* YHBrI [P63mc]: PET-MAD-S 1.6+D3(BJ) (machine-learned potential) lowest ω_opt(Γ) (< 0 if imaginary) 18.33 cm⁻¹
* ZnY3N [Pmmm], on the lattice of MgY3N: HSE06 lowest ω_opt(Γ) (< 0 if imaginary) 61.85 cm⁻¹
* Ga3AlBi3N [Pmm2]: PBEsol lowest ω_opt(Γ) (< 0 if imaginary) 15.87 cm⁻¹
* TiRuFeGe [F-43m]: r2SCAN lowest ω_opt(Γ) (< 0 if imaginary) 223.6 cm⁻¹
* NaCuC2 [P4/mmm], +2% biaxial strain in the (110) plane, other dimensions held: r2SCAN+D4 lowest ω_opt(Γ) (< 0 if imaginary) 98.94 cm⁻¹
* ZrRu6Si4 [P-6m2]: MACE-MPA-0 (machine-learned potential) lowest ω_opt(Γ) (< 0 if imaginary) 79.12 cm⁻¹
* 2H-tantalum(IV) sulfide [P63/mmc], -1.5% uniaxial strain along [1-100]: rVV10 lowest ω_opt(Γ) (< 0 if imaginary) 24.92 cm⁻¹
* V2ZnN [R-3m]: PET-OMat-S (machine-learned potential) lowest ω_opt(Γ) (< 0 if imaginary) 122.6 cm⁻¹
* Ti2Sn [I4/mmm], +3.6% shear strain between [001] and [100]: r2SCAN lowest ω_opt(Γ) (< 0 if imaginary) 187.4 cm⁻¹
* Ca3Ir2Au [P4/mmm]: MACE-MPA-0 (machine-learned potential) lowest ω_opt(Γ) (< 0 if imaginary) 50.74 cm⁻¹
* RaNiBr6 [R-3m]: r2SCAN lowest ω_opt(Γ) (< 0 if imaginary) -26.55 cm⁻¹
* CaPdGa2Pb [I4mm]: r2SCAN lowest ω_opt(Γ) (< 0 if imaginary) 54.00 cm⁻¹
* SrAg2Te2 [P-3m1]: WC lowest ω_opt(Γ) (< 0 if imaginary) 27.85 cm⁻¹
* TaHf2W3 [P4/mmm]: HSE06 lowest ω_opt(Γ) (< 0 if imaginary) 52.00 cm⁻¹
* HfAg5 [P4/mmm]: PBEsol lowest ω_opt(Γ) (< 0 if imaginary) 57.98 cm⁻¹
* Rb2Li2SeTe [P4mm]: PET-OMAD-S (machine-learned potential) lowest ω_opt(Γ) (< 0 if imaginary) 61.89 cm⁻¹, average κ_L at 300 K 1.236 W/(m K), lattice thermal conductivity perpendicular to the c axis at 300 K 1.505 W/(m K), lattice thermal conductivity κ_L along c at 300 K 0.699 W/(m K), isotopically pure lattice thermal conductivity κ_pure at 300 K, averaged over x, y and z 1.250 W/(m K)